First-principles data

According to r2SCAN+rVV10, Zn_{i}^0 in Ga3Zn8Sr3 (P-1, no. 2) (28-atom cell, from the pure elements) has a defect formation enthalpy ΔHf of -0.27 eV.

At the PBEsol level, Va_{Al}^0 in AlCo5NbTi (P4/mmm, no. 123) (32-atom cell, from the pure elements) shows a defect formation enthalpy ΔHf of 2.94 eV.

According to MACE-MPA-0 (machine-learned potential), B_{i}^0 in Ir4Mg8Sr (I4/mmm, no. 139) (52-atom cell, from the pure elements) (remark: doubtful: the cells may differ in a second way, such as a distortion that only some of them made, so their differences needn't come from the stated change) has a defect formation enthalpy ΔHf of 0.04 eV.

At the optB86b-vdW level, Al_{i}^0 in AlIn2Te4 (I-42m, no. 121) (28-atom cell, from the pure elements) (remark: doubtful: it includes the strain energy of another functional's geometry) shows a defect formation enthalpy ΔHf of 0.98 eV.

According to HSE06, H_{i}^0 in PbY2Te4 (P-1, no. 2) (35-atom cell, from the pure elements) (remark: doubtful: it includes the strain energy of another functional's geometry) has a defect formation enthalpy ΔHf of 1.70 eV.

At the r2SCAN+rVV10 level, Va_{Sc}^0 in Sc2CS (R-3m, no. 166) (28-atom cell, from the pure elements) (remark: doubtful: it includes the strain energy of another functional's geometry) shows a defect formation enthalpy ΔHf of 7.99 eV.

At the TM level, Va_{Pt}^0 (site 4 of 4) in Ga2Pt9Y (P4/mmm, no. 123) (24-atom cell, from the pure elements) (remark: doubtful: it includes the strain energy of another functional's geometry) shows a defect formation enthalpy ΔHf of 1.76 eV.

At the r2SCAN+rVV10 level, a neutral P-on-Cr antisite in CrPd5P (P4/mmm) (28-atom cell, from the pure elements) shows a defect formation enthalpy ΔHf of 0.14 eV.

At the r2SCAN+SOC level, Va_{Y}^0 in YLaSeS (R3m, no. 160) (28-atom cell, from the pure elements) shows a defect formation enthalpy ΔHf of 1.79 eV.

According to HSE06, Y_{i}^0 in AgPdY2 (P4/mmm, no. 123) (32-atom cell, from the pure elements) (remark: doubtful: it includes the strain energy of another functional's geometry) has a defect formation enthalpy ΔHf of 3.84 eV.

According to r2SCAN+SOC, a neutral Cu-on-In antisite in Pd4Cu3In2 (C2/m) (36-atom cell, from the pure elements) (remark: doubtful: it includes the strain energy of another functional's geometry) has a defect formation enthalpy ΔHf of 1.21 eV.

According to r²SCAN, Va_{Cu}^0 (next to 8 Al and 3 Co) in Al6Cu2CoRu (P3m1, no. 156) (30-atom cell, from the pure elements) has a defect formation enthalpy ΔHf of 1.42 eV.

At the MS-PBEl level, Ca_{Pt}^0 (4-fold site) in Al4CuPt3Ca2 (P-4m2, no. 115) (30-atom cell, from the pure elements) (remark: doubtful: it includes the strain energy of another functional's geometry) shows a defect formation enthalpy ΔHf of 4.14 eV.

At the AM05 level, a neutral Ni-on-Sb antisite in CoNi2InSb (P-6m2) (30-atom cell, from the pure elements) (remark: doubtful: it includes the strain energy of another functional's geometry) shows a defect formation enthalpy ΔHf of 2.12 eV.

According to r²SCAN, C_{i}^0 in Ga5PtRh4 (P4/mmm, no. 123) (40-atom cell, from the pure elements) has a defect formation enthalpy ΔHf of 3.06 eV.

According to HSE06, Va_{Cu}^0 (10-fold site) in Cu2NiLa (R3m, no. 160) (32-atom cell, from the pure elements) (remark: doubtful: it includes the strain energy of another functional's geometry) has a defect formation enthalpy ΔHf of 0.63 eV.